Calculated properties

According to r2SCAN, Co at the coincidence interface of Rh(111) with cubic (3C) SiC(111) terminated by Si (site of lowest segregation energy, one solute atom per 0.75 nm², near-coincidence match of 4:3 surface cells, in-plane rotation 30°, misfit accommodated by straining SiC 0.7% and 0.7%) (remark: an idealized interface, with no sites tried inside the SiC) has a shortest Co-Rh distance from the solute of 2.62 Å, a shortest Co-C distance from the solute of 2.73 Å, a shortest Co-Si distance from the solute of 2.84 Å, a Bader charge of the Co solute of 0.49 e, a Hirshfeld magnetic moment of the Co solute of 2.09 μB and a Voronoi volume of the Co solute of 13.9 Å³.